Task: estimate the HSE result for substitutional Fe on an In site near the amorphous HfO2/amorphous In3GaZn2O8 interface (within a-In3GaZn2O8, 0.7 Å beyond interface 2, first shell of 6 O) (remark: one site in one model; this method missed its lab check).
Answer: a_iso (57Fe, atom with the most spin, q = -1) -25.7 MHz